First-principles data

crystal  space group  case  functional  activation energy for migration solely on the moving element's own sublattice [eV]
cubic Mg1 Se4 Zn3  P-43m, No. 215  magnesium vacancy (V_Mg) diffusion, ion charge: 2, path: the easiest  HSE06 on a learned potential's paths  1.65